tetragonal Fe2GaB2 (space group I41/amd, No. 141); DFT (r2SCAN); B_0 228 GPa
rhombohedral Li2ZnF4 (space group R-3, No. 148); DFT (r2SCAN); B_0 39 GPa
orthorhombic Hf3O3N2 (space group Cmc21, No. 36); DFT (r2SCAN); B_0 204 GPa
triclinic Na4W5S20 (space group P1, No. 1); DFT (r2SCAN); volumetric mass density 3.84 g/cm^3; formation energy ΔE_cp relative to the most competing phases 32 meV/atom; cohesive energy 4.29 eV atom⁻¹
orthorhombic Sr3Nd8Ni8Sb8Te3 (space group Imm2, No. 44); r²SCAN+rVV10 (remark: 4f moments left out); net magnetization 0.0 μB/atom
monoclinic Ga2Ti2O7 (space group P21/c, No. 14), (011)-oriented surface; DFT (r2SCAN); surface energy per unit area 1.0 J/m²
orthorhombic CuGeSiO5 (space group Pnnm, No. 58); r²SCAN+U+rVV10; ΔH_f -1.9 eV atom⁻¹
tetragonal BiVO4 (space group P-4, No. 81); DFT (r2SCAN); net magnetization 0.0 μB/atom